Calculated properties

hexagonal BN, Zn substitutional on B by r2SCAN+rVV10 (remark: the spin is unsure; this charge state isn't settled) → on-site magnetic moment of Zn in the +1 charge state, integrated over the PAW sphere 0.09 μ_B
Aurivillius-phase SrBi2Ta2O9 in Cmc21, no. 36, Zn-on-Ta substitution (ZnTa) by r2SCAN meta-GGA (remark: this charge state isn't settled) → on-site magnetic moment of Zn in the +2 charge state, integrated over the PAW sphere 0.01 μ_B, on-site magnetic moment of Zn in the 0 charge state, integrated over the PAW sphere 0.00 μ_B
YAl3N4 in Cm, no. 8, Zn-on-Al substitution (ZnAl), ordered-alloy cell, site 2a, N coordination number 4, mean interatomic distance to these N atoms 1.96 Å by r2SCAN meta-GGA (remark: the spin is unsure; this charge state isn't settled) → on-site magnetic moment of Zn in the 0 charge state, integrated over the PAW sphere 0.01 μ_B